Relaxed structures from a DFT study of these cases:
- HfCl4 adsorbed on a full inhibitor layer of benzotriazole (bound by benzotriazole + OH* → C6H4N3* + H2O; 4.2 per nm²) on amorphous HfO2 with 6.7 OH per nm²
- the reaction [C6H4N3]* + HfCl4 → Cl* + [C6H4N3]HfCl3* at a full inhibitor layer of benzotriazole (bound by benzotriazole + OH* → C6H4N3* + H2O; 4.2 per nm²) on amorphous HfO2 with 6.7 OH per nm²
- the reaction HfCl4 → HfCl3* + Cl* at a full inhibitor layer of benzotriazole (bound by benzotriazole + OH* → C6H4N3* + H2O; 4.2 per nm²) on amorphous HfO2 with 6.7 OH per nm²
- the reaction O-H* + HfCl4 → O-HfCl3* + HCl at a full inhibitor layer of benzotriazole (bound by benzotriazole + OH* → C6H4N3* + H2O; 4.2 per nm²) on amorphous HfO2 with 6.7 OH per nm²
- HfCl4 adsorbed on a full inhibitor layer of benzotriazole (bound by benzotriazole + OH* → C6H4N3* + H2O; 4.2 per nm²), less one molecule per cell, on amorphous HfO2 with 6.7 OH per nm²
- the reaction HfCl4 → HfCl3* + Cl* at a full inhibitor layer of benzotriazole (bound by benzotriazole + OH* → C6H4N3* + H2O; 4.2 per nm²), less one molecule per cell, on amorphous HfO2 with 6.7 OH per nm²
- the reaction O-H* + HfCl4 → O-HfCl3* + HCl at a full inhibitor layer of benzotriazole (bound by benzotriazole + OH* → C6H4N3* + H2O; 4.2 per nm²), less one molecule per cell, on amorphous HfO2 with 6.7 OH per nm²

They can include metastable forms and reference structures, such as a clean host or a free molecule. Learned potentials proposed many of the starting structures, and made any amorphous part.

A slab (C30Cl3H28Hf29N15O58), relaxed in r2SCAN+rVV10 with the first 49 atoms held:
163
Lattice="11.0452 0 0 -0.3012 10.8186 0 0 0 32.5" pbc="T T F"
H 3.936 6.808 6
O 4.147 7.473 6.655
H 0.503 1.544 7.021
H 2.618 3.776 7.005
O 1.034 0.885 7.479
O 1.971 3.436 7.627
H 6.892 8.544 7.691
O 1.544 9.102 7.869
O 9.528 8.735 8.066
Hf 3.057 7.979 8.209
H 4.377 10.627 8.22
O 2.018 6.307 8.3
O 4.565 9.685 8.312
O 6.901 8.257 8.61
Hf -0.088 9.996 8.559
O 10.165 4.413 8.75
Hf 2.333 1.742 8.914
O 4.261 1.958 8.916
Hf 1.026 4.792 8.981
H 6.879 6.044 8.958
O 9.872 0.572 9.287
O 6.962 5.309 9.578
O 7.571 2.533 9.751
Hf 8.725 8.243 9.782
O 1.72 0.124 9.932
Hf 5.617 9.168 10.042
O 1.548 3.061 10.13
Hf 8.717 4.309 10.109
O 3.958 7.954 10.117
Hf 5.618 2.347 10.356
O 9.403 6.454 10.389
O 10.53 9.066 10.431
O 5.564 0.263 10.567
Hf 8.797 1.012 10.78
O 7.66 9.826 10.836
O 0.983 5.385 10.872
O 5.046 4.194 10.951
O 6.887 7.56 10.973
O 9.74 2.813 11.216
Hf 6.206 5.764 11.69
O 1.466 8.172 11.661
Hf 0.733 10.249 11.7
Hf -0.152 6.857 11.828
Hf 0.517 3.438 11.92
O 7.726 4.499 11.956
O 4.279 2.079 12.061
O 6.846 1.814 12.203
Hf 3.387 7.977 12.179
O 5.192 9.052 12.168
O 9.976 0.172 12.239
O 1.019 1.482 12.342
O 4.155 6.135 12.363
O 10.293 5.045 12.637
O 2.829 10.237 12.575
Hf 5.118 0.307 12.7
Hf 7.359 8.717 12.742
Hf 4.023 3.959 12.79
O 9.381 8.112 12.758
O 2.067 4.048 13.21
O 6.73 6.885 13.446
Hf 7.417 3.172 13.563
O 5.788 4.347 13.592
O 6.633 10.423 13.561
O 0.443 9.923 13.697
O 0.391 6.93 13.9
Hf 10.777 1.061 13.957
O -0.025 3.117 14.135
O 8.849 1.734 14.215
O 3.004 8.232 14.217
Hf 10.302 5.09 14.64
O 4.338 0.367 14.701
O 8.235 4.765 14.732
Hf 10.152 8.577 14.7
Hf 2.231 10.135 14.732
O 3.806 3.051 14.76
O 7.957 8.661 14.873
O 6.528 1.818 14.989
O 1.557 1.183 15.115
Hf 7.96 0.2 15.164
Hf 1.823 3.227 15.192
Hf 7.512 6.586 15.237
O 9.62 10.513 15.328
Hf 1.916 6.969 15.382
O 1.101 5.114 15.546
O 3.725 6.04 15.627
O 9.497 6.788 15.572
O 0.919 8.68 15.797
Hf 4.861 1.897 16
N 10.071 3.795 16.573
Cl 5.626 9.408 16.601
O 5.791 3.762 16.686
H 6.737 3.741 16.89
O 6.261 6.518 16.922
N 0.152 3.198 17.005
N 2.746 10.347 17.022
O 3.169 3.544 17.111
Hf 4.5 5.261 17.14
N 7.829 0.918 17.247
N 3.664 0.654 17.469
N 9.27 4.186 17.541
N 6.626 1.395 17.661
N 1.966 6.688 17.656
H 10.229 10.811 17.742
H 2.694 3.379 17.939
N 2.29 9.605 17.99
N 0.876 6.828 18.319
Hf 6.557 7.969 18.315
C 8.583 0.738 18.368
C 0.094 3.256 18.358
N 3.068 6.434 18.439
Cl 8.845 8.05 18.382
C 9.886 0.271 18.568
C 9.914 3.875 18.695
C 3.564 0.618 18.828
N 6.578 1.547 18.949
C 2.589 10.245 19.149
H 1.879 2.287 19.15
N 5.559 5.194 19.272
C 7.768 1.129 19.449
C 0.99 2.867 19.359
H 4.437 2.454 19.624
C 1.202 6.711 19.634
N 6.31 6.251 19.651
C 2.593 6.483 19.728
C 3.934 1.524 19.83
C 10.297 0.156 19.878
C 9.562 4.107 20.028
Cl 5.654 9.173 20.124
H -0.052 10.61 20.084
N 5.475 4.283 20.191
H 8.611 4.554 20.279
C 2.3 9.896 20.476
C 0.658 3.155 20.665
H 10.369 7.01 20.655
H 1.784 8.978 20.714
C 8.201 1.008 20.774
C 0.387 6.841 20.762
C 6.739 5.99 20.916
C 9.466 0.502 20.966
C 10.476 3.764 20.998
C 3.206 6.42 20.983
C 3.636 1.175 21.128
H 4.272 6.324 21.108
C 6.215 4.723 21.247
H 1.344 2.869 21.454
C 2.686 10.783 21.454
H 7.555 1.289 21.596
H 7.946 7.683 21.553
C 7.557 6.703 21.8
H 3.902 1.863 21.924
H 9.854 0.387 21.972
H 10.245 3.954 22.039
C 1.003 6.752 21.991
C 2.394 6.552 22.093
C 6.504 4.116 22.474
H 2.481 10.554 22.494
H 6.106 3.14 22.719
H 0.415 6.849 22.897
C 7.835 6.089 23.003
H 2.849 6.52 23.075
C 7.321 4.815 23.336
H 8.465 6.599 23.722
H 7.579 4.385 24.296

A slab (C30Cl4H29Hf29N15O58), relaxed in r2SCAN+rVV10 with the first 49 atoms held:
165
Lattice="11.0452 0 0 -0.3012 10.8186 0 0 0 32.5" pbc="T T F"
H 3.936 6.808 6
O 4.147 7.473 6.655
H 0.503 1.544 7.021
H 2.618 3.776 7.005
O 1.034 0.885 7.479
O 1.971 3.436 7.627
H 6.892 8.544 7.691
O 1.544 9.102 7.869
O 9.528 8.735 8.066
Hf 3.057 7.979 8.209
H 4.377 10.627 8.22
O 2.018 6.307 8.3
O 4.565 9.685 8.312
O 6.901 8.257 8.61
Hf -0.088 9.996 8.559
O 10.165 4.413 8.75
Hf 2.333 1.742 8.914
O 4.261 1.958 8.916
Hf 1.026 4.792 8.981
H 6.879 6.044 8.958
O 9.872 0.572 9.287
O 6.962 5.309 9.578
O 7.571 2.533 9.751
Hf 8.725 8.243 9.782
O 1.72 0.124 9.932
Hf 5.617 9.168 10.042
O 1.548 3.061 10.13
Hf 8.717 4.309 10.109
O 3.958 7.954 10.117
Hf 5.618 2.347 10.356
O 9.403 6.454 10.389
O 10.53 9.066 10.431
O 5.564 0.263 10.567
Hf 8.797 1.012 10.78
O 7.66 9.826 10.836
O 0.983 5.385 10.872
O 5.046 4.194 10.951
O 6.887 7.56 10.973
O 9.74 2.813 11.216
Hf 6.206 5.764 11.69
O 1.466 8.172 11.661
Hf 0.733 10.249 11.7
Hf -0.152 6.857 11.828
Hf 0.517 3.438 11.92
O 7.726 4.499 11.956
O 4.279 2.079 12.061
O 6.846 1.814 12.203
Hf 3.387 7.977 12.179
O 5.192 9.052 12.168
O 9.958 0.171 12.255
O 1.023 1.47 12.344
O 4.157 6.135 12.363
O 10.283 5.044 12.61
O 2.834 10.198 12.592
Hf 5.15 0.314 12.694
O 9.386 8.104 12.731
Hf 7.364 8.724 12.741
Hf 4.011 3.955 12.775
O 2.053 4.055 13.174
O 6.739 6.903 13.459
Hf 7.4 3.208 13.583
O 5.767 4.353 13.59
O 6.626 10.437 13.599
O 0.439 9.914 13.686
O 0.399 6.922 13.913
Hf 10.766 1.054 13.956
O -0.054 3.111 14.099
O 8.835 1.755 14.242
O 2.985 8.132 14.265
Hf 10.298 5.117 14.598
O 4.367 0.318 14.69
O 3.756 3.025 14.712
O 8.231 4.821 14.707
Hf 10.158 8.606 14.681
Hf 2.254 10.085 14.693
O 8.01 8.736 14.815
O 6.502 1.885 15.038
O 1.569 1.134 15.102
Hf 1.79 3.183 15.128
Hf 7.968 0.235 15.183
Hf 7.553 6.697 15.285
O 9.628 10.554 15.351
O 1.118 5.077 15.509
O 9.527 6.808 15.54
Hf 1.865 6.97 15.531
O 0.874 8.691 15.803
Hf 4.781 1.864 15.993
O 3.599 6.089 16.245
N 10.037 3.866 16.559
Cl 5.765 8.343 16.571
O 5.34 3.755 16.82
N 0.009 3.078 16.892
H 6.268 3.995 16.91
N 2.909 10.128 16.92
O 2.896 3.253 17.12
O 7.202 5.852 17.227
N 7.641 0.742 17.34
H 8 5.214 17.414
N 3.684 0.453 17.476
N 6.425 1.299 17.596
N 9.312 4.247 17.596
Hf 3.95 5.018 17.72
H 2.321 2.931 17.832
N 1.276 6.483 17.785
N 2.498 9.261 17.794
Cl 8.759 8.309 17.969
C -0.038 2.954 18.242
H 9.964 10.683 18.232
N 0.325 7.093 18.405
C 8.261 0.637 18.555
N 1.971 5.623 18.59
Hf 6.756 7.32 18.65
C 9.905 3.708 18.693
C 3.518 0.292 18.824
H 1.57 1.605 18.823
N 6.244 1.554 18.851
C 9.518 0.17 18.952
C 2.654 9.834 19.013
C 0.805 2.299 19.147
Cl 4.323 7.233 19.154
N 5.628 4.801 19.274
C 7.349 1.129 19.512
C 0.363 6.679 19.7
H 4.131 2.125 19.814
C 1.433 5.77 19.832
C 3.739 1.13 19.929
N 6.65 5.418 19.874
C 9.626 3.836 20.057
N 4.839 4.169 20.089
C 9.751 0.102 20.308
C 2.341 9.34 20.287
H 8.774 4.398 20.401
H 1.925 8.353 20.417
C 0.547 2.476 20.487
H 9.85 7.816 20.689
H 10.403 10.534 20.65
C 10.666 7.112 20.806
Cl 7.007 8.402 20.76
C 7.61 1.091 20.887
C 10.492 3.232 20.935
C 1.826 5.306 21.092
C 3.436 0.628 21.174
H 1.183 1.981 21.211
H 2.657 4.626 21.207
C 6.533 5.111 21.202
C 8.81 0.539 21.265
C 5.379 4.311 21.336
C 2.597 10.155 21.361
H 6.881 1.454 21.602
H 3.611 1.245 22.047
H 10.317 3.327 22
C 0.022 6.651 22.043
C 1.118 5.771 22.181
H 8.218 6.039 22.195
H 9.055 0.449 22.317
C 7.332 5.429 22.302
H 2.381 9.806 22.364
C 4.974 3.821 22.581
H 4.078 3.223 22.686
H 10.549 6.987 22.934
H 1.409 5.449 23.174
C 6.928 4.93 23.523
C 5.764 4.143 23.663
H 7.514 5.154 24.405
H 5.49 3.787 24.649

A slab (C30Cl4H29Hf29N15O58), relaxed in r2SCAN+rVV10 with the first 49 atoms held:
165
Lattice="11.0452 0 0 -0.3012 10.8186 0 0 0 32.5" pbc="T T F"
H 3.936 6.808 6
O 4.147 7.473 6.655
H 0.503 1.544 7.021
H 2.618 3.776 7.005
O 1.034 0.885 7.479
O 1.971 3.436 7.627
H 6.892 8.544 7.691
O 1.544 9.102 7.87
O 9.528 8.735 8.066
Hf 3.057 7.979 8.209
H 4.377 10.627 8.22
O 2.018 6.307 8.3
O 4.565 9.685 8.312
O 6.901 8.257 8.61
Hf -0.088 9.996 8.559
O 10.165 4.413 8.75
Hf 2.333 1.742 8.914
O 4.261 1.958 8.916
Hf 1.026 4.792 8.981
H 6.879 6.044 8.958
O 9.872 0.572 9.287
O 6.962 5.309 9.578
O 7.571 2.533 9.751
Hf 8.725 8.243 9.782
O 1.72 0.124 9.932
Hf 5.617 9.168 10.042
O 1.548 3.061 10.13
Hf 8.717 4.309 10.109
O 3.958 7.954 10.117
Hf 5.618 2.347 10.356
O 9.403 6.454 10.389
O 10.53 9.066 10.431
O 5.564 0.263 10.567
Hf 8.797 1.012 10.78
O 7.66 9.826 10.836
O 0.983 5.385 10.872
O 5.046 4.194 10.951
O 6.887 7.56 10.973
O 9.74 2.813 11.216
Hf 6.206 5.764 11.69
O 1.466 8.172 11.661
Hf 0.733 10.249 11.7
Hf -0.152 6.857 11.828
Hf 0.517 3.438 11.92
O 7.726 4.499 11.956
O 4.279 2.079 12.061
O 6.846 1.814 12.203
Hf 3.387 7.977 12.179
O 5.192 9.052 12.168
O 9.958 0.186 12.256
O 1.024 1.469 12.334
O 4.171 6.136 12.362
O 10.312 5.067 12.647
O 2.834 10.212 12.557
Hf 5.157 0.321 12.663
Hf 7.365 8.701 12.74
Hf 4.041 3.955 12.796
O 9.367 8.102 12.766
O 2.094 4.034 13.178
O 6.724 6.881 13.439
O 6.66 10.445 13.52
Hf 7.429 3.202 13.583
O 5.799 4.362 13.62
O 0.434 9.909 13.681
Hf 10.785 1.072 13.959
O 0.385 6.953 13.965
O -0.005 3.135 14.085
O 8.868 1.805 14.239
O 2.961 8.165 14.223
O 4.396 0.37 14.625
Hf 2.278 10.118 14.622
O 8.28 4.794 14.7
Hf 10.353 5.153 14.659
Hf 10.151 8.592 14.717
O 3.842 3.036 14.752
O 7.89 8.68 14.888
Hf 7.947 0.227 15.098
O 1.609 1.149 15.079
O 6.557 1.871 15.13
Hf 1.84 3.209 15.146
Hf 7.515 6.591 15.236
O 9.599 10.533 15.304
O 1.172 5.106 15.533
O 9.48 6.819 15.634
Hf 1.925 7.028 15.584
O 0.845 8.736 15.842
O 3.697 6.068 15.943
Hf 4.787 1.814 16.041
N 10.115 3.845 16.575
N 3.246 9.807 16.641
N 0.07 2.965 16.761
O 6.302 6.245 16.878
H 6.618 3.615 17.037
O 3.14 3.216 17.092
O 5.653 3.514 17.063
N 6.964 10.728 17.134
N 3.605 0.162 17.303
N 9.113 3.686 17.407
Hf 4.392 5.121 17.401
H 9.008 8.657 17.357
N 3.028 8.777 17.409
N 6.293 0.696 17.667
H 6.715 6.442 17.735
C 10.72 2.166 17.781
N 1.509 6.397 17.79
H 1.172 0.616 17.942
H 2.595 3.002 17.864
C 7.327 9.84 18.098
C 9.463 2.646 18.215
C 8.3 8.836 18.154
C 0.268 1.037 18.354
N 2.41 5.581 18.385
N 0.341 6.376 18.358
C 3.075 10.667 18.607
C 2.911 9.263 18.679
N 6.033 0.377 18.897
C 6.513 10.126 19.211
C 8.811 2.065 19.309
C 8.376 8.103 19.32
C 10.661 0.472 19.426
C 1.75 4.984 19.413
C 0.43 5.481 19.385
H 9.143 7.342 19.39
C 3.287 0.652 19.747
H 3.452 1.719 19.701
H 7.855 2.437 19.663
Cl 5.224 5.668 19.659
C 9.44 0.995 19.909
C 2.665 8.627 19.906
H -0.264 10.411 19.9
H 2.565 7.553 19.981
H 9.483 5.346 20.24
C 2.154 4.026 20.349
C 10.51 5.005 20.28
H 3.181 3.695 20.419
C 7.506 8.338 20.408
C 6.575 9.351 20.374
H 8.968 0.507 20.752
C 3.006 0.024 20.935
C 2.554 9.439 21.013
C 1.187 3.556 21.214
C 10.908 4.035 21.176
H 5.892 9.522 21.193
H 7.57 7.701 21.282
H 2.911 0.619 21.835
H 1.463 2.808 21.948
H 10.179 3.617 21.859
H 2.342 8.992 21.975
H 5.42 0.35 22.304
C 6.043 1.175 22.623
N 4.203 2.867 22.688
H 7.849 0.061 22.772
C 5.496 2.449 22.806
C 7.386 1.034 22.883
Cl 1.878 6.528 22.943
N 4.217 4.115 23.027
C 6.297 3.538 23.238
C 8.186 2.126 23.296
N 5.457 4.586 23.372
Cl 5.26 8.012 23.374
H 9.239 1.953 23.48
C 7.669 3.39 23.478
H 8.282 4.221 23.801
Hf 3.997 6.102 23.792
Cl 3.733 5.938 26.074

A slab (C30Cl4H29Hf29N15O58), relaxed in r2SCAN+rVV10 with the first 49 atoms held:
165
Lattice="11.0452 0 0 -0.3012 10.8186 0 0 0 32.5" pbc="T T F"
H 3.936 6.808 6
O 4.147 7.473 6.655
H 0.503 1.544 7.021
H 2.618 3.776 7.005
O 1.034 0.885 7.479
O 1.971 3.436 7.627
H 6.892 8.544 7.691
O 1.544 9.102 7.87
O 9.528 8.735 8.066
Hf 3.057 7.979 8.209
H 4.377 10.627 8.22
O 2.018 6.307 8.3
O 4.565 9.685 8.312
O 6.901 8.257 8.61
Hf -0.088 9.996 8.559
O 10.165 4.413 8.75
Hf 2.333 1.742 8.914
O 4.261 1.958 8.916
Hf 1.026 4.792 8.981
H 6.879 6.044 8.958
O 9.872 0.572 9.287
O 6.962 5.309 9.578
O 7.571 2.533 9.751
Hf 8.725 8.243 9.782
O 1.72 0.124 9.932
Hf 5.617 9.168 10.042
O 1.548 3.061 10.13
Hf 8.717 4.309 10.109
O 3.958 7.954 10.117
Hf 5.618 2.347 10.356
O 9.403 6.454 10.389
O 10.53 9.066 10.431
O 5.564 0.263 10.567
Hf 8.797 1.012 10.78
O 7.66 9.826 10.836
O 0.983 5.385 10.872
O 5.046 4.194 10.951
O 6.887 7.56 10.973
O 9.74 2.813 11.216
Hf 6.206 5.764 11.69
O 1.466 8.172 11.661
Hf 0.733 10.249 11.7
Hf -0.152 6.857 11.828
Hf 0.517 3.438 11.92
O 7.726 4.499 11.956
O 4.279 2.079 12.061
O 6.846 1.814 12.203
Hf 3.387 7.977 12.179
O 5.192 9.052 12.168
O 9.957 0.185 12.255
O 1.022 1.469 12.338
O 4.168 6.137 12.363
O 10.315 5.066 12.648
O 2.834 10.215 12.557
Hf 5.153 0.321 12.667
Hf 7.364 8.705 12.739
Hf 4.043 3.957 12.796
O 9.366 8.102 12.769
O 2.094 4.032 13.173
O 6.724 6.887 13.434
O 6.66 10.447 13.526
Hf 7.431 3.196 13.583
O 5.803 4.368 13.616
O 0.43 9.911 13.682
Hf 10.781 1.069 13.962
O 0.381 6.956 13.965
O -0.005 3.134 14.092
O 8.863 1.792 14.243
O 2.96 8.169 14.224
O 4.393 0.369 14.633
Hf 2.272 10.12 14.626
O 3.847 3.042 14.746
O 8.288 4.788 14.698
Hf 10.36 5.152 14.658
Hf 10.151 8.591 14.723
O 7.889 8.682 14.894
Hf 7.94 0.215 15.112
O 1.611 1.15 15.086
O 6.554 1.869 15.115
Hf 1.847 3.211 15.144
Hf 7.521 6.585 15.223
O 9.596 10.534 15.315
O 1.181 5.112 15.527
O 9.481 6.819 15.642
Hf 1.931 7.034 15.589
O 0.847 8.741 15.841
O 3.702 6.076 15.931
Hf 4.792 1.819 16.041
N 10.131 3.825 16.566
N 3.225 9.811 16.65
N 0.116 2.986 16.773
O 6.31 6.259 16.853
O 5.668 3.535 17.032
H 6.634 3.627 17.014
O 3.159 3.206 17.088
N 6.902 10.724 17.151
N 3.652 0.141 17.341
N 9.128 3.64 17.388
Hf 4.406 5.13 17.384
N 3.025 8.761 17.394
H 8.805 8.535 17.478
N 6.318 0.807 17.656
H 6.69 6.476 17.721
C 10.793 2.194 17.808
N 1.514 6.38 17.794
H 2.624 2.981 17.863
H 1.326 0.735 18.052
C 9.512 2.627 18.215
C 7.254 9.906 18.183
C 8.166 8.85 18.294
C 0.393 1.123 18.433
N 2.42 5.567 18.38
N 0.353 6.369 18.379
C 3.178 10.608 18.648
C 2.988 9.206 18.683
N 6.102 0.628 18.92
C 8.878 2.048 19.318
C 6.523 10.358 19.302
C 1.777 4.984 19.427
C 0.456 5.483 19.412
C 10.81 0.572 19.527
C 8.268 8.246 19.53
H 7.893 2.377 19.625
Cl 5.246 5.776 19.588
H 8.987 7.445 19.651
C 3.456 0.556 19.818
H 3.625 1.624 19.796
H 2.684 7.462 19.948
C 2.799 8.535 19.902
C 9.556 1.044 19.976
H -0.066 10.563 20.047
C 10.546 5.018 20.32
H 9.521 5.37 20.287
H 3.218 3.687 20.414
C 2.192 4.033 20.365
C 6.617 9.72 20.544
C 7.49 8.658 20.634
H 9.107 0.574 20.843
C 2.776 9.306 21.041
C 2.942 10.71 21.002
C 1.228 3.564 21.236
C -0.094 4.053 21.217
H 6.021 10.049 21.386
H 8.263 3.509 21.506
H 7.592 8.129 21.573
H 6.318 1.988 21.667
H 3.218 0.458 21.926
H 1.486 2.784 21.942
H 10.253 3.647 21.936
C 7.364 3.843 22.005
H 2.621 8.825 21.999
C 6.293 2.985 22.089
C 7.328 5.153 22.536
H 8.215 5.771 22.451
C 5.153 3.472 22.738
N 3.962 2.859 22.997
C 5.108 4.801 23.242
C 6.207 5.662 23.151
Cl 1 6.863 23.232
H 6.171 6.667 23.548
N 3.251 3.751 23.609
N 3.879 4.951 23.78
Hf 1.85 5.109 24.483
Cl 0.123 3.571 24.779
Cl 2.281 5.859 26.624

A slab (C24Cl4H26Hf29N12O59), relaxed in r2SCAN+rVV10 with the first 49 atoms held:
154
Lattice="11.0452 0 0 -0.3012 10.8186 0 0 0 32.5" pbc="T T F"
H 3.936 6.808 6
O 4.147 7.473 6.655
H 0.503 1.544 7.021
H 2.618 3.776 7.005
O 1.034 0.885 7.479
O 1.971 3.436 7.627
H 6.892 8.544 7.691
O 1.544 9.102 7.869
O 9.528 8.735 8.066
Hf 3.057 7.979 8.209
H 4.377 10.627 8.22
O 2.018 6.307 8.3
O 4.565 9.685 8.312
O 6.901 8.257 8.61
Hf -0.088 9.996 8.559
O 10.165 4.413 8.75
Hf 2.333 1.742 8.914
O 4.261 1.958 8.916
Hf 1.026 4.792 8.981
H 6.879 6.044 8.958
O 9.872 0.572 9.287
O 6.962 5.309 9.578
O 7.571 2.533 9.751
Hf 8.725 8.243 9.782
O 1.72 0.124 9.932
Hf 5.617 9.168 10.042
O 1.548 3.061 10.13
Hf 8.717 4.309 10.109
O 3.958 7.954 10.117
Hf 5.618 2.347 10.356
O 9.403 6.454 10.389
O 10.53 9.066 10.431
O 5.564 0.263 10.567
Hf 8.797 1.012 10.78
O 7.66 9.826 10.836
O 0.983 5.385 10.872
O 5.046 4.194 10.951
O 6.887 7.56 10.973
O 9.74 2.813 11.216
Hf 6.206 5.764 11.69
O 1.466 8.172 11.661
Hf 0.733 10.249 11.7
Hf -0.152 6.857 11.828
Hf 0.517 3.438 11.92
O 7.726 4.499 11.956
O 4.279 2.079 12.061
O 6.846 1.814 12.203
Hf 3.387 7.977 12.179
O 5.192 9.052 12.168
O 9.946 0.184 12.26
O 1.009 1.467 12.344
O 4.158 6.139 12.363
O 10.303 5.053 12.643
O 2.815 10.212 12.577
Hf 5.125 0.315 12.685
Hf 4.045 3.955 12.793
O 9.361 8.106 12.803
Hf 7.358 8.712 12.751
O 2.088 4.05 13.183
O 6.732 6.883 13.421
Hf 7.448 3.197 13.546
O 5.809 4.39 13.59
O 6.651 10.446 13.557
O 0.411 9.904 13.696
O 0.386 6.92 13.934
Hf 10.754 1.05 13.971
O -0.01 3.114 14.101
O 3.01 8.165 14.242
O 8.854 1.779 14.281
O 4.376 0.29 14.672
O 3.839 2.98 14.698
O 8.293 4.751 14.724
Hf 10.346 5.104 14.656
Hf 10.128 8.584 14.748
Hf 2.228 10.098 14.706
O 6.522 1.957 14.938
O 7.856 8.649 14.94
O 1.587 1.133 15.094
Hf 1.858 3.181 15.143
Hf 7.873 0.242 15.167
Hf 7.52 6.551 15.208
O 9.55 10.511 15.341
O 1.15 5.072 15.545
Hf 1.907 6.963 15.461
O 9.5 6.792 15.629
O 0.902 8.689 15.796
Hf 4.877 1.817 15.971
O 3.658 6.019 15.976
N 10.166 3.775 16.606
O 6.675 0.391 16.838
N 0.18 2.976 16.825
O 6.286 6.18 16.788
O 3.18 3.255 17.044
O 5.7 3.535 17.006
H 6.653 3.699 16.966
N 2.888 10.181 16.957
N 4.012 0.327 17.438
Hf 4.411 5.147 17.443
H 6.288 6.975 17.417
H 6.146 10.518 17.467
N 9.281 3.753 17.572
N 1.657 6.625 17.728
H 2.706 2.997 17.847
N 2.443 9.39 17.891
C -0.03 2.4 18.032
N 0.584 7.015 18.336
H 1.635 1.043 18.37
N 2.354 5.663 18.404
C 9.789 2.911 18.518
N 5.818 7.729 18.717
C 4.107 0.106 18.777
C 0.736 1.492 18.774
H 7.756 9.797 19.049
N 5.006 6.781 19.129
C 2.966 9.827 19.061
C 1.626 5.425 19.528
C 0.517 6.305 19.488
H 5.588 1.483 19.57
C 4.854 0.721 19.788
C 9.329 2.574 19.797
Cl 4.788 3.879 19.826
C 6.279 8.385 19.805
C 7.255 9.383 19.917
C 0.275 1.176 20.035
H 8.41 2.994 20.191
H 9.755 7.02 20.427
C 2.746 9.389 20.374
C 10.123 1.728 20.544
H 2.373 3.619 20.515
C 10.591 6.333 20.492
N 4.864 6.792 20.468
C 1.726 4.486 20.575
H 2.084 8.559 20.586
H 0.849 0.494 20.652
C 5.655 7.809 20.93
C 4.618 0.294 21.077
C 7.573 9.786 21.191
H 8.334 10.541 21.33
C 3.406 10.073 21.37
C 10.731 5.446 21.539
H 9.835 1.488 21.561
C 0.741 4.521 21.558
H 5.156 0.758 21.892
Hf 4.113 5.089 21.872
C 5.959 8.265 22.221
H 10.001 5.43 22.338
C 6.923 9.243 22.321
H 0.79 3.79 22.354
H 3.259 9.783 22.404
Cl 6.221 5.098 22.867
Cl 3.457 3.122 23.011
Cl 2.911 6.749 23.019
H 5.474 7.867 23.099
H 7.194 9.609 23.304
